Calculated properties

formula, symmetry, system, method, result
As4Fe3Ti, "Pm, No. 6", "double counting: fixed, bands: r2scan, kelvin: 600", "r2SCAN+DMFT at 600 K with a fixed double counting, paramagnetic", paramagnet's gap by DMFT 0.0 eV; paramagnet's largest lasting local moment along one axis by DMFT 0.76 μB; largest instantaneous local moment along one axis by DMFT 1.88 μB
C2Fe4Mn3Si2V3, "F-43m, No. 216", "double counting: fixed, bands: r2scan, kelvin: 600", "r2SCAN+DMFT at 600 K with a fixed double counting, paramagnetic", paramagnet's gap by DMFT 0.0 eV